Relaxed structures from a DFT study of the reaction Si-H* + Zr(NEtMe)4 → Si-NEtMe* + ZrH(NEtMe)3 (ligand's swap with surface hydrogen) on Si(100)-(2×1), with one H on each dimer atom

They can include metastable forms, forms that only their symmetry keeps from distorting, and reference structures, such as a clean host or a free molecule. Many lattices were held, and may come from another functional. Learned potentials proposed many of the starting structures, and made any amorphous part.

A slab (12 C, 56 H, 4 N, 56 Si and 1 Zr atoms), relaxed in r2SCAN+rVV10 with the first 32 atoms held:
129
Lattice="10.8715 0 0 0 10.8715 0 0 0 32.5" pbc="T T F"
H 0.806 0.806 6.005
H 6.239 0.804 6
H 1.912 1.912 6.005
H 7.35 1.914 6
H 3.524 3.524 6.005
H 8.957 3.522 6
H 4.63 4.63 6.005
H 10.068 4.632 6
H 0.804 6.239 6
H 6.242 6.242 6.005
H 7.348 7.348 6.005
H 1.914 7.35 6
H 3.522 8.957 6
H 8.959 8.959 6.005
H 4.632 10.068 6
H 10.066 10.066 6.005
Si 0 0 6.928
Si 5.436 0 6.928
Si 2.718 2.718 6.928
Si 8.154 2.718 6.928
Si 0 5.436 6.928
Si 5.436 5.436 6.928
Si 2.718 8.154 6.928
Si 8.154 8.154 6.928
Si 4.077 1.359 8.287
Si 9.513 1.359 8.287
Si 1.359 4.077 8.287
Si 6.795 4.077 8.287
Si 4.077 6.795 8.287
Si 9.513 6.795 8.287
Si 1.359 9.513 8.287
Si 6.795 9.513 8.287
Si 8.128 0.028 9.641
Si 5.461 2.694 9.64
Si 10.846 2.741 9.642
Si 8.175 5.414 9.642
Si 2.696 5.459 9.64
Si 0.02 8.132 9.64
Si 5.411 8.177 9.641
Si 2.741 10.85 9.641
Si 1.356 1.357 10.912
Si 4.08 4.076 10.91
Si 6.792 6.795 10.915
Si 9.507 9.516 10.91
Si 6.796 1.364 11.084
Si 9.506 4.072 11.081
Si 1.356 6.794 11.075
Si 4.079 9.516 11.079
Si 10.865 0.001 12.226
Si 2.718 2.719 12.218
Si 5.438 5.431 12.231
Si 8.145 8.163 12.223
Si 5.441 0.003 12.481
Si 8.152 2.718 12.497
Si 10.866 5.434 12.47
Si 2.716 8.154 12.469
Si 9.586 1.274 13.731
Si 4.002 1.438 13.71
Si 1.433 4.002 13.705
Si 6.717 4.156 13.742
Si 4.146 6.718 13.707
Si 9.432 6.875 13.697
Si 6.873 9.445 13.731
Si 1.279 9.584 13.706
Si 2.212 0.501 14.913
Si 0.518 2.208 14.922
Si 4.906 3.233 14.936
Si 3.211 4.937 14.929
Si 7.643 5.972 14.929
Si 5.927 7.652 14.926
Si 10.371 8.645 14.926
Si 8.673 10.351 14.959
H 2.586 0.111 16.302
H 0.173 2.593 16.319
H 5.241 2.859 16.339
H 2.833 5.312 16.325
H 8.036 5.663 16.332
H 5.539 8.001 16.325
H 10.761 8.224 16.303
H 8.325 10.708 16.368
H 7.568 3.271 16.849
H 5.884 10.352 17.002
H 8.845 2.133 17.267
H 6.18 1.172 17.391
H 9.142 3.868 17.428
H 0.348 10.64 17.425
C 8.378 3.085 17.572
C 5.981 0.192 17.842
H 6.155 4.849 17.762
H 3.847 0.592 17.955
H 7.413 8.692 18.076
H 10.063 9.613 18.287
H 0.96 1.912 18.379
C 10.859 10.35 18.43
C 4.662 0.265 18.607
N 7.114 10.704 18.674
C 6.048 4.655 18.833
N 7.92 3.006 18.945
H 0.824 9.84 18.933
H 5.301 3.865 18.959
C 7.195 9.291 18.979
H 4.381 10.166 19.027
N 10.363 0.618 19.163
C 0.481 1.671 19.346
H 8.107 5.062 19.327
H 5.669 5.571 19.297
H 4.743 0.979 19.433
H 6.271 8.887 19.422
C 7.377 4.243 19.464
Zr 8.415 1.129 19.621
H 10.832 2.591 19.661
H 8.002 9.097 19.699
H 2.122 0.451 20.092
C 1.561 1.346 20.374
H 2.276 2.17 20.455
H 7.24 4.127 20.546
H 6.307 1.803 21.048
H 1.117 1.175 21.358
N 8.124 0.968 21.648
H 5.85 10.27 21.594
C 6.747 1.334 21.948
C 5.847 0.174 22.366
H 9.917 0.326 22.492
H 4.817 0.515 22.507
H 6.723 2.122 22.721
C 8.884 0.519 22.789
H 8.492 10.461 23.229
H 6.181 10.598 23.305
H 8.897 1.277 23.59

A slab (12 C, 56 H, 4 N, 56 Si and 1 Zr atoms), relaxed in r2SCAN+rVV10 with the first 32 atoms held:
129
Lattice="10.8715 0 0 0 10.8715 0 0 0 32.5" pbc="T T F"
H 0.806 0.806 6.005
H 6.239 0.804 6
H 1.912 1.912 6.005
H 7.35 1.914 6
H 3.524 3.524 6.005
H 8.957 3.522 6
H 4.63 4.63 6.005
H 10.068 4.632 6
H 0.804 6.239 6
H 6.242 6.242 6.005
H 7.348 7.348 6.005
H 1.914 7.35 6
H 3.522 8.957 6
H 8.959 8.959 6.005
H 4.632 10.068 6
H 10.066 10.066 6.005
Si 0 0 6.928
Si 5.436 0 6.928
Si 2.718 2.718 6.928
Si 8.154 2.718 6.928
Si 0 5.436 6.928
Si 5.436 5.436 6.928
Si 2.718 8.154 6.928
Si 8.154 8.154 6.928
Si 4.077 1.359 8.287
Si 9.513 1.359 8.287
Si 1.359 4.077 8.287
Si 6.795 4.077 8.287
Si 4.077 6.795 8.287
Si 9.513 6.795 8.287
Si 1.359 9.513 8.287
Si 6.795 9.513 8.287
Si 8.131 0.025 9.642
Si 5.46 2.693 9.64
Si 10.845 2.743 9.641
Si 8.176 5.414 9.642
Si 2.695 5.459 9.641
Si 0.02 8.132 9.641
Si 5.415 8.175 9.642
Si 2.743 10.849 9.639
Si 1.357 1.359 10.907
Si 4.079 4.076 10.91
Si 6.796 6.794 10.92
Si 9.51 9.514 10.915
Si 6.799 1.364 11.083
Si 9.506 4.076 11.083
Si 1.353 6.793 11.077
Si 4.081 9.515 11.077
Si 0.002 0.002 12.224
Si 2.712 2.722 12.217
Si 5.442 5.425 12.231
Si 8.15 8.161 12.234
Si 5.442 0.004 12.477
Si 8.153 2.721 12.494
Si 10.863 5.436 12.48
Si 2.716 8.154 12.465
Si 9.595 1.279 13.72
Si 3.999 1.44 13.698
Si 1.427 3.997 13.713
Si 6.718 4.155 13.748
Si 4.146 6.717 13.696
Si 9.434 6.877 13.721
Si 6.874 9.448 13.731
Si 1.288 9.587 13.708
Si 2.227 0.5 14.92
Si 0.521 2.195 14.933
Si 4.899 3.231 14.932
Si 3.211 4.939 14.921
Si 7.636 5.969 14.944
Si 5.919 7.653 14.92
Si 10.376 8.662 14.933
Si 8.678 10.365 14.945
H 2.631 0.126 16.309
H 0.16 2.554 16.333
H 5.202 2.843 16.339
H 8.553 3.079 16.315
H 2.838 5.319 16.317
H 8.014 5.642 16.35
H 5.501 8.004 16.308
H 10.77 8.284 16.324
H 8.351 10.744 16.351
H 7.363 1.865 16.823
C 7.96 2.712 17.175
H 7.822 8.555 17.171
H 6.027 10.307 17.307
H 7.259 3.518 17.44
H 10.318 3.738 17.992
C 8.037 8.726 18.242
H 0.945 1.05 18.27
N 8.801 2.305 18.267
H 9.119 8.618 18.372
C 6.206 10.31 18.401
H 1.557 10.284 18.467
H 5.98 0.464 18.734
H 8.303 5.062 18.727
H 5.325 8.336 18.663
N 7.608 10.039 18.668
C 9.659 3.357 18.793
H 7.552 7.909 18.798
H 4.191 9.67 18.865
C 1.147 0.276 19.021
C 5.219 9.349 19.058
C 8.931 4.529 19.446
Zr 8.851 0.626 19.459
H 3.101 1.101 19.461
H 10.339 2.909 19.54
N 10.757 10.776 19.631
H 9.651 5.248 19.849
C 2.2 0.79 20
H 0.335 8.726 19.951
H 5.373 9.31 20.14
H 6.534 2.122 20.324
H 8.298 4.177 20.265
C 10.815 9.607 20.486
H 1.819 1.651 20.557
H 2.498 0.022 20.719
H 9.804 9.343 20.84
N 8.153 1.258 21.307
C 6.86 1.916 21.356
H 0.556 9.755 21.387
H 5.628 0.153 21.599
H 6.961 2.908 21.836
H 4.811 1.668 22.028
C 5.763 1.13 22.07
H 9.829 0.792 22.474
C 8.819 1.199 22.59
H 8.918 2.202 23.039
H 6.008 0.968 23.122
H 8.296 0.567 23.323

A slab (12 C, 56 H, 4 N, 56 Si and 1 Zr atoms), relaxed in r2SCAN+rVV10 with the first 32 atoms held:
129
Lattice="10.8715 0 0 0 10.8715 0 0 0 32.5" pbc="T T F"
H 0.806 0.806 6.005
H 6.239 0.804 6
H 1.912 1.912 6.005
H 7.35 1.914 6
H 3.524 3.524 6.005
H 8.957 3.522 6
H 4.63 4.63 6.005
H 10.068 4.632 6
H 0.804 6.239 6
H 6.242 6.242 6.005
H 7.348 7.348 6.005
H 1.914 7.35 6
H 3.522 8.957 6
H 8.959 8.959 6.005
H 4.632 10.068 6
H 10.066 10.066 6.005
Si 0 0 6.928
Si 5.436 0 6.928
Si 2.718 2.718 6.928
Si 8.154 2.718 6.928
Si 0 5.436 6.928
Si 5.436 5.436 6.928
Si 2.718 8.154 6.928
Si 8.154 8.154 6.928
Si 4.077 1.359 8.287
Si 9.513 1.359 8.287
Si 1.359 4.077 8.287
Si 6.795 4.077 8.287
Si 4.077 6.795 8.287
Si 9.513 6.795 8.287
Si 1.359 9.513 8.287
Si 6.795 9.513 8.287
Si 8.132 0.028 9.642
Si 5.467 2.687 9.637
Si 10.849 2.732 9.642
Si 8.174 5.416 9.649
Si 2.694 5.46 9.634
Si 0.015 8.137 9.636
Si 5.413 8.178 9.641
Si 2.74 10.851 9.648
Si 1.348 1.351 10.929
Si 4.081 4.072 10.891
Si 6.803 6.815 10.924
Si 9.511 9.519 10.917
Si 6.798 1.356 11.087
Si 9.504 4.054 11.077
Si 1.348 6.795 11.06
Si 4.093 9.526 11.081
Si 2.727 2.721 12.211
Si 5.439 5.427 12.203
Si 8.143 8.196 12.247
Si 10.856 10.862 12.261
Si 10.865 5.417 12.447
Si 2.71 8.159 12.44
Si 8.155 2.701 12.508
Si 5.479 10.854 12.499
Si 4.023 1.438 13.687
Si 1.443 4.013 13.694
Si 6.711 4.159 13.726
Si 4.134 6.721 13.651
Si 9.428 6.845 13.665
Si 1.298 9.57 13.719
Si 9.593 1.276 13.784
Si 6.969 9.516 13.806
Si 5.896 7.688 14.834
Si 2.249 0.503 14.903
Si 0.568 2.21 14.91
Si 4.892 3.256 14.915
Si 3.21 4.965 14.903
Si 7.599 6.009 14.882
Si 10.413 8.55 14.909
Si 8.886 10.371 15.225
H 6.579 0.949 15.959
H 5.455 7.947 16.242
H 10.172 10.847 16.248
H 2.674 0.162 16.29
H 8.333 2.262 16.307
H 0.253 2.555 16.336
H 5.237 2.915 16.329
H 9.124 3.832 16.277
H 2.836 5.348 16.3
H 7.947 5.772 16.311
H 10.851 8.064 16.255
H 5.926 10.234 16.328
C 6.574 0.158 16.718
N 7.964 10.519 16.838
C 8.53 3.161 16.919
H 7.575 8.411 16.917
H 7.552 3.628 17.096
C 8.004 9.211 17.531
H 9.045 8.931 17.742
H 4.968 1.022 17.832
H 0.776 9.187 17.937
C 5.996 0.694 18.012
H 2.36 9.956 18.047
Zr 9.627 0.819 18.079
N 9.23 2.809 18.131
H 10.462 4.494 18.32
H 6.566 1.548 18.391
N 0.714 0.333 18.492
H 2.499 1.428 18.484
H 8.138 5.386 18.514
H 7.471 9.267 18.482
C 1.36 9.915 18.51
H 1.058 2.366 18.809
H 5.974 10.8 18.789
C 9.712 3.933 18.908
C 1.538 1.402 19.03
C 8.62 4.895 19.364
H 1.489 9.511 19.526
H 10.231 3.536 19.789
N 8.87 0.261 19.938
H 7.85 4.372 19.937
H 10.026 9.374 19.894
H 9.05 5.676 19.998
H 7.854 2.025 20.345
C 1.805 1.313 20.532
C 9.372 9.93 20.572
H 2.341 0.397 20.79
H 6.237 0.149 20.888
C 8.182 1.13 20.882
H 2.413 2.159 20.865
H 8.571 9.239 20.878
H 0.862 1.322 21.088
H 9.967 10.164 21.473
C 6.986 0.507 21.599
H 8.897 1.472 21.657
H 6.511 1.252 22.243
H 7.281 10.54 22.232

A slab (12 C, 56 H, 4 N, 56 Si and 1 Zr atoms), relaxed in r2SCAN+rVV10 with the first 32 atoms held:
129
Lattice="10.8715 0 0 0 10.8715 0 0 0 32.5" pbc="T T F"
H 0.806 0.806 6.005
H 6.239 0.804 6
H 1.912 1.912 6.005
H 7.35 1.914 6
H 3.524 3.524 6.005
H 8.957 3.522 6
H 4.63 4.63 6.005
H 10.068 4.632 6
H 0.804 6.239 6
H 6.242 6.242 6.005
H 7.348 7.348 6.005
H 1.914 7.35 6
H 3.522 8.957 6
H 8.959 8.959 6.005
H 4.632 10.068 6
H 10.066 10.066 6.005
Si 0 0 6.928
Si 5.436 0 6.928
Si 2.718 2.718 6.928
Si 8.154 2.718 6.928
Si 0 5.436 6.928
Si 5.436 5.436 6.928
Si 2.718 8.154 6.928
Si 8.154 8.154 6.928
Si 4.077 1.359 8.287
Si 9.513 1.359 8.287
Si 1.359 4.077 8.287
Si 6.795 4.077 8.287
Si 4.077 6.795 8.287
Si 9.513 6.795 8.287
Si 1.359 9.513 8.287
Si 6.795 9.513 8.287
Si 8.132 0.025 9.64
Si 5.464 2.689 9.638
Si 10.849 2.737 9.645
Si 8.178 5.412 9.644
Si 2.694 5.458 9.636
Si 0.019 8.132 9.637
Si 5.412 8.181 9.64
Si 2.737 10.855 9.647
Si 1.349 1.355 10.932
Si 4.073 4.066 10.898
Si 6.798 6.803 10.91
Si 9.511 9.514 10.912
Si 6.804 1.36 11.083
Si 9.508 4.065 11.083
Si 1.35 6.791 11.068
Si 4.085 9.526 11.078
Si 2.722 2.719 12.231
Si 5.435 5.426 12.198
Si 8.154 8.165 12.23
Si 10.856 10.861 12.251
Si 2.708 8.161 12.446
Si 5.455 0.008 12.485
Si 8.159 2.707 12.503
Si 10.864 5.427 12.468
Si 4.014 1.438 13.718
Si 1.422 4 13.716
Si 6.713 4.163 13.712
Si 4.13 6.713 13.654
Si 9.442 6.871 13.699
Si 6.898 9.458 13.743
Si 1.298 9.581 13.717
Si 9.582 1.264 13.775
Si 2.246 0.483 14.941
Si 0.555 2.167 14.923
Si 4.904 3.268 14.92
Si 3.204 4.958 14.908
Si 7.62 5.981 14.895
Si 5.899 7.645 14.864
Si 10.402 8.627 14.935
Si 8.709 10.331 15.042
H 5.542 10.56 15.873
H 2.687 0.098 16.305
H 7.237 1.533 16.252
H 0.182 2.549 16.319
H 5.272 2.977 16.337
H 2.848 5.359 16.304
H 7.944 5.688 16.319
H 5.459 7.952 16.257
H 10.815 8.132 16.28
H 8.814 3.111 16.423
H 0.09 10.783 16.427
N 8.277 10.657 16.758
C 5.742 0.113 16.861
C 7.133 0.712 16.97
H 5.006 0.902 17.029
H 7.252 8.791 17.065
C 8.833 3.495 17.448
H 9.387 4.449 17.428
H 2.828 2.675 17.543
H 8.976 8.79 17.461
C 8.066 9.389 17.49
H 5.564 10.205 17.604
H 7.791 3.727 17.718
H 7.254 1.159 17.966
H 1.273 3.397 17.959
Zr 10.438 0.772 18.079
N 9.455 2.556 18.345
C 2.055 2.73 18.34
H 0.247 8.959 18.393
H 3.405 0.545 18.542
H 7.836 9.603 18.537
N 1.478 1.418 18.56
H 2.096 10.312 18.95
C 2.445 0.47 19.077
H 3.035 4.378 19.337
C 10.7 9.027 19.41
H 9.946 8.227 19.482
C 2.686 3.369 19.575
H 10.155 4.088 19.602
C 9.65 3.108 19.679
N 10.163 10.348 19.654
H 3.545 2.798 19.938
H 7.666 3.944 20.006
H 2.654 0.611 20.149
H 0.643 8.782 20.112
H 10.354 2.461 20.224
H 1.956 3.439 20.389
C 8.367 3.258 20.49
H 7.867 2.291 20.601
H 7.6 10.284 20.779
C 9.739 10.55 21.026
H 9.638 0.754 21.209
H 8.454 8.795 21.214
C 8.415 9.875 21.382
H 8.582 3.652 21.488
H 10.525 10.191 21.712
H 8.172 10.039 22.436

A slab (12 C, 56 H, 4 N, 56 Si and 1 Zr atoms), relaxed in r2SCAN+rVV10 with the first 32 atoms held:
129
Lattice="10.8715 0 0 0 10.8715 0 0 0 32.5" pbc="T T F"
H 0.806 0.806 6.005
H 6.239 0.804 6
H 1.912 1.912 6.005
H 7.35 1.914 6
H 3.524 3.524 6.005
H 8.957 3.522 6
H 4.63 4.63 6.005
H 10.068 4.632 6
H 0.804 6.239 6
H 6.242 6.242 6.005
H 7.348 7.348 6.005
H 1.914 7.35 6
H 3.522 8.957 6
H 8.959 8.959 6.005
H 4.632 10.068 6
H 10.066 10.066 6.005
Si 0 0 6.928
Si 5.436 0 6.928
Si 2.718 2.718 6.928
Si 8.154 2.718 6.928
Si 0 5.436 6.928
Si 5.436 5.436 6.928
Si 2.718 8.154 6.928
Si 8.154 8.154 6.928
Si 4.077 1.359 8.287
Si 9.513 1.359 8.287
Si 1.359 4.077 8.287
Si 6.795 4.077 8.287
Si 4.077 6.795 8.287
Si 9.513 6.795 8.287
Si 1.359 9.513 8.287
Si 6.795 9.513 8.287
Si 8.13 0.026 9.641
Si 5.461 2.691 9.64
Si 10.847 2.741 9.642
Si 8.178 5.412 9.642
Si 2.696 5.458 9.641
Si 0.02 8.132 9.641
Si 5.413 8.176 9.641
Si 2.742 10.848 9.642
Si 1.357 1.357 10.912
Si 4.078 4.07 10.908
Si 6.796 6.794 10.913
Si 9.511 9.518 10.913
Si 6.797 1.359 11.084
Si 9.511 4.075 11.083
Si 1.357 6.794 11.075
Si 4.078 9.511 11.081
Si 0.001 0 12.23
Si 2.715 2.717 12.222
Si 5.442 5.422 12.22
Si 8.147 8.164 12.224
Si 8.155 2.717 12.489
Si 0.001 5.436 12.477
Si 2.713 8.152 12.474
Si 5.438 10.87 12.481
Si 9.591 1.279 13.726
Si 3.998 1.434 13.709
Si 1.436 3.999 13.718
Si 6.721 4.152 13.732
Si 4.149 6.704 13.693
Si 9.438 6.882 13.702
Si 6.868 9.438 13.731
Si 1.282 9.587 13.722
Si 2.218 0.504 14.935
Si 0.515 2.207 14.938
Si 4.921 3.217 14.932
Si 3.227 4.927 14.933
Si 7.653 5.962 14.922
Si 5.924 7.631 14.914
Si 10.362 8.66 14.94
Si 8.663 10.365 14.947
H 2.601 0.127 16.328
H 0.157 2.59 16.336
H 5.275 2.808 16.321
H 2.856 5.316 16.327
H 8.07 5.649 16.317
H 5.491 7.953 16.301
H 10.737 8.272 16.333
H 8.297 10.755 16.341
H 7.84 2.988 16.393
H 5.713 10.545 16.471
C 8.233 2.901 17.422
H 6.227 4.547 17.403
H 7.298 8.843 17.424
H 8.746 1.924 17.47
H 9.014 3.671 17.544
C 5.448 10.731 17.529
H 5.071 0.887 17.589
H 4.608 10.063 17.772
H 0.07 0.255 17.943
N 7.191 2.992 18.423
C 6.524 4.272 18.431
C 7.108 9.206 18.45
N 6.58 10.56 18.412
H 1.5 1.048 18.633
H 7.229 5.064 18.747
H 5.229 8.124 18.702
C 0.573 0.52 18.88
H 8.089 9.23 18.941
H 4.565 3.544 18.972
H 10.35 2.339 19.215
H 6.662 7.215 19.18
C 6.209 8.211 19.178
C 5.293 4.286 19.318
H 4.817 5.27 19.295
H 0.846 10.464 19.39
Zr 7.322 1.255 19.525
C 10.536 1.395 19.742
N 9.262 0.787 20.069
H 4.52 0.213 20.23
H 6.055 8.524 20.215
H 5.543 4.045 20.354
H 9.898 9.696 20.636
H 0.201 1.664 20.671
C 9.365 10.575 21.029
C 4.7 0.78 21.148
N 6.015 1.39 21.128
H 3.904 1.539 21.242
H 8.365 10.23 21.328
H 7.659 3.556 21.468
H 9.884 0.021 21.95
H 4.582 0.085 21.996
C 6.257 2.145 22.341
H 8.429 2.171 22.261
C 7.592 2.872 22.324
H 5.445 2.882 22.486
H 6.214 1.481 23.224
H 7.719 3.469 23.23

A slab (12 C, 56 H, 4 N, 56 Si and 1 Zr atoms), relaxed in r2SCAN+rVV10 with the first 32 atoms held:
129
Lattice="10.8715 0 0 0 10.8715 0 0 0 32.5" pbc="T T F"
H 0.806 0.806 6.005
H 6.239 0.804 6
H 1.912 1.912 6.005
H 7.35 1.914 6
H 3.524 3.524 6.005
H 8.957 3.522 6
H 4.63 4.63 6.005
H 10.068 4.632 6
H 0.804 6.239 6
H 6.242 6.242 6.005
H 7.348 7.348 6.005
H 1.914 7.35 6
H 3.522 8.957 6
H 8.959 8.959 6.005
H 4.632 10.068 6
H 10.066 10.066 6.005
Si 0 0 6.928
Si 5.436 0 6.928
Si 2.718 2.718 6.928
Si 8.154 2.718 6.928
Si 0 5.436 6.928
Si 5.436 5.436 6.928
Si 2.718 8.154 6.928
Si 8.154 8.154 6.928
Si 4.077 1.359 8.287
Si 9.513 1.359 8.287
Si 1.359 4.077 8.287
Si 6.795 4.077 8.287
Si 4.077 6.795 8.287
Si 9.513 6.795 8.287
Si 1.359 9.513 8.287
Si 6.795 9.513 8.287
Si 8.129 0.023 9.642
Si 5.462 2.691 9.639
Si 10.849 2.741 9.641
Si 8.178 5.412 9.642
Si 2.694 5.458 9.639
Si 0.02 8.133 9.641
Si 5.415 8.177 9.642
Si 2.743 10.848 9.642
Si 1.36 1.359 10.913
Si 4.077 4.071 10.905
Si 6.798 6.796 10.914
Si 9.509 9.514 10.916
Si 6.794 1.356 11.084
Si 9.511 4.072 11.081
Si 1.357 6.797 11.074
Si 4.084 9.516 11.081
Si 10.867 0.006 12.225
Si 2.725 2.713 12.225
Si 5.434 5.429 12.214
Si 8.153 8.155 12.234
Si 5.44 0 12.494
Si 8.152 2.71 12.483
Si -0.001 5.436 12.471
Si 2.72 8.157 12.468
Si 9.586 1.278 13.73
Si 3.999 1.436 13.734
Si 1.439 4.005 13.701
Si 6.712 4.148 13.709
Si 4.151 6.715 13.697
Si 9.44 6.867 13.717
Si 6.878 9.436 13.737
Si 1.283 9.591 13.703
Si 2.191 0.511 14.932
Si 0.509 2.226 14.923
Si 4.921 3.239 14.939
Si 3.219 4.938 14.925
Si 7.64 5.936 14.917
Si 5.937 7.631 14.921
Si 10.384 8.651 14.928
Si 8.68 10.349 14.955
H 2.523 0.131 16.337
H 0.171 2.63 16.318
H 5.293 2.895 16.342
H 2.839 5.321 16.318
H 7.999 5.555 16.312
H 5.537 7.964 16.316
H 10.802 8.27 16.308
H 4.845 10.715 16.388
H 8.327 10.706 16.359
H 8.735 2.253 16.86
H 6.251 0.715 17.002
C 5.477 10.86 17.268
H 8.245 7.727 17.497
H 5.967 9.902 17.478
H 10.388 0.418 17.655
H 7.287 2.482 17.841
C 8.373 2.347 17.902
H 8.719 4.482 17.953
H 9.266 9.044 18.045
H 4.202 1.441 18.216
H 6.145 7.359 18.445
C 8.634 8.225 18.408
C 4.66 0.464 18.456
C 8.979 3.595 18.536
H 10.295 6.831 18.549
N 8.633 1.125 18.637
H 10.071 3.547 18.584
H 3.813 10.643 18.621
C 10.021 0.71 18.656
H 10.699 1.484 19.044
C 9.503 7.239 19.184
N 7.532 8.78 19.17
H 10.151 10.706 19.312
C 6.465 7.825 19.392
H 8.597 3.731 19.552
H 8.915 6.397 19.559
N 5.462 0.58 19.662
H 5.589 8.322 19.826
Zr 7.418 10.775 19.756
H 9.966 7.736 20.042
H 6.743 7.009 20.076
H 4.325 2.147 20.521
C 4.689 1.133 20.756
H 3.801 0.518 20.982
H 9.101 1.939 21.198
N 8.005 0.217 21.721
H 5.298 1.197 21.661
H 7.321 8.412 21.897
C 8.85 1.343 22.079
H 5.877 9.418 22.123
H 9.794 1.013 22.545
C 6.82 9.099 22.583
H 8.351 2.007 22.804
C 7.705 10.291 22.893
H 8.641 9.939 23.365
H 6.573 8.551 23.496
H 7.213 0.056 23.651

A slab (12 C, 56 H, 4 N, 56 Si and 1 Zr atoms), relaxed in r2SCAN+rVV10 with the first 32 atoms held:
129
Lattice="10.8715 0 0 0 10.8715 0 0 0 32.5" pbc="T T F"
H 0.806 0.806 6.005
H 6.239 0.804 6
H 1.912 1.912 6.005
H 7.35 1.914 6
H 3.524 3.524 6.005
H 8.957 3.522 6
H 4.63 4.63 6.005
H 10.068 4.632 6
H 0.804 6.239 6
H 6.242 6.242 6.005
H 7.348 7.348 6.005
H 1.914 7.35 6
H 3.522 8.957 6
H 8.959 8.959 6.005
H 4.632 10.068 6
H 10.066 10.066 6.005
Si 0 0 6.928
Si 5.436 0 6.928
Si 2.718 2.718 6.928
Si 8.154 2.718 6.928
Si 0 5.436 6.928
Si 5.436 5.436 6.928
Si 2.718 8.154 6.928
Si 8.154 8.154 6.928
Si 4.077 1.359 8.287
Si 9.513 1.359 8.287
Si 1.359 4.077 8.287
Si 6.795 4.077 8.287
Si 4.077 6.795 8.287
Si 9.513 6.795 8.287
Si 1.359 9.513 8.287
Si 6.795 9.513 8.287
Si 8.13 0.026 9.641
Si 5.461 2.692 9.639
Si 10.846 2.742 9.641
Si 8.177 5.413 9.642
Si 2.695 5.459 9.641
Si 0.02 8.132 9.641
Si 5.413 8.175 9.642
Si 2.743 10.848 9.641
Si 1.358 1.358 10.908
Si 4.079 4.073 10.907
Si 6.796 6.794 10.916
Si 9.51 9.517 10.915
Si 6.798 1.362 11.083
Si 9.51 4.077 11.083
Si 1.355 6.795 11.077
Si 4.078 9.511 11.08
Si 0.004 0.001 12.227
Si 2.715 2.72 12.217
Si 5.442 5.423 12.224
Si 8.146 8.164 12.229
Si 5.439 -0.001 12.478
Si 8.155 2.721 12.49
Si 10.868 5.439 12.48
Si 2.713 8.152 12.474
Si 9.596 1.283 13.719
Si 3.997 1.434 13.701
Si 1.437 4.001 13.714
Si 6.72 4.154 13.738
Si 4.149 6.707 13.696
Si 9.432 6.882 13.713
Si 6.867 9.443 13.733
Si 1.283 9.588 13.721
Si 2.221 0.504 14.933
Si 0.521 2.208 14.933
Si 4.917 3.213 14.931
Si 3.226 4.927 14.932
Si 7.642 5.966 14.936
Si 5.918 7.643 14.923
Si 10.362 8.665 14.94
Si 8.667 10.374 14.941
H 2.614 0.128 16.324
H 0.167 2.595 16.33
H 5.264 2.795 16.321
H 2.852 5.309 16.327
H 8.047 5.643 16.332
H 5.477 7.976 16.306
H 10.738 8.283 16.335
H 8.317 10.786 16.333
H 7.81 2.927 16.43
H 5.822 10.641 16.68
H 7.499 8.902 17.248
H 8.846 1.903 17.429
C 8.303 2.864 17.418
H 9.07 3.656 17.452
H 6.214 4.417 17.561
C 5.675 10.745 17.772
H 5.333 0.902 17.95
H 0.337 0.504 18.061
H 4.853 10.066 18.052
C 7.313 9.093 18.324
N 7.365 2.949 18.516
C 6.664 4.212 18.55
N 6.887 10.46 18.519
H 1.695 1.499 18.618
H 6.493 8.405 18.597
H 7.381 5.038 18.718
H 9.391 9.398 18.846
C 0.833 0.91 18.95
H 8.86 7.706 18.897
H 10.415 2.619 19.135
C 8.56 8.736 19.108
H 4.839 3.465 19.435
H 1.211 0.069 19.538
Zr 7.586 1.216 19.618
C 5.58 4.251 19.609
H 5.067 5.216 19.593
C 10.734 1.773 19.755
N 9.557 1.06 20.22
H 8.384 8.821 20.185
H 4.702 0.346 20.473
H 0.397 2.209 20.618
H 5.999 4.101 20.607
H 10.513 10.217 21.065
C 9.838 0.172 21.332
N 6.372 1.326 21.272
C 5.023 0.818 21.406
H 4.311 1.629 21.636
H 8.911 10.586 21.7
H 4.925 0.063 22.2
H 10.293 0.716 22.177
H 7.794 2.554 22.169
C 6.824 2.098 22.42
H 6.13 2.938 22.602
H 7.668 0.465 23.575
C 6.976 1.3 23.713
H 6.019 0.897 24.05
H 7.366 1.938 24.512
